shorted FeCAP made of (111)-oriented Pca21 Hf0.5Zr0.5O2 and Ru(0001) electrodes, 6 cation planes thick, ordered alloy, hcp Ru strained to fit the film, abrupt single-domain model, polarization counted from cubic fluorite, with Mg in place of all the outermost cations and 1 O removed for each outermost cation at its top interface | r2SCAN+rVV10 (remark: not checked against measurements; such voltages were far off in lab checks, mostly with the wrong sign) | built-in potential at zero displacement field (top minus bottom electron barrier): 0.78 V